- hydroxylated α-cristobalite SiO₂(101) (single silanols, 4.9 OH/nm²), C atom (in C6H16HfN2O; bonded to 3 H and N; one of 2 alike) of the adsorbed product of the step O-Hf(NEtMe)3* + O → O-HfO(NEtMe)2* + NEtMe (earlier: Hf(NEtMe)4 binds at O-H and loses NEtMe as HNEtMe), adsorbed at an areal density of 0.61/nm²: r²SCAN on r²SCAN+rVV10 geometries (remark: the product may have lower forms) C Bader charge (ground state) 0.41 e, Bader charge on core-ionised C, counting the hole's positive charge -0.76 e, ΔN_Bader of the adsorbate (core-hole state minus ground state, overestimates charge transfer) 0.09, max–min spread in initial-state C 1s chemical shifts among like atoms 0.27 eV
- aminated monoclinic HfO₂(001) slab with 3.8 NH₂ and 3.8 OH per nm², both in bridge sites, C atom (in C8H25N4Sn; bonded to 3 H and N; 1.7 Å above the adsorbate-free surface's top heavy atom; one of 6 alike) of reacted Sn(NMe2)4 (turned into C8H25N4Sn (with H from the slab, on Hf and N)), adsorbed at an areal density of 0.95/nm²: r²SCAN on r²SCAN+rVV10 geometries (remark: the surface is metastable, as it has a lower form; other products may be lower) C Bader charge (ground state) 0.43 e, Bader charge on core-ionised C, counting the hole's positive charge -0.79 e, ΔN_Bader of the adsorbate (core-hole state minus ground state, overestimates charge transfer) 0.15, max–min spread in initial-state C 1s chemical shifts among like atoms 0.30 eV